DFT results

amorphous SiO2 with 4.1 F per nm², etch step (*O)2SiF2 + NF3(g) → (*O)SiF3 + *ONF2 (NF3 breaking the Si-O back bond), at the Si that starts bonded to F at 1.56, F at 1.58, O at 1.60 and O at 1.61 Å, whose 1.61 Å bond breaks, 1.45 nm² cell
functional: HSE06-D3(BJ)//r²SCAN+rVV10
remark: not checked against measurements; one patch of a glass that a learned potential made; one site of one small amorphous model; the surface is metastable, as it has a lower form
adsorption energy before reaction (negative if bound): -0.20 eV
reaction energy (from the separated reactants to the product): -0.19 eV
reaction energy (from the separated reactants to the product, at the best site found): -0.30 eV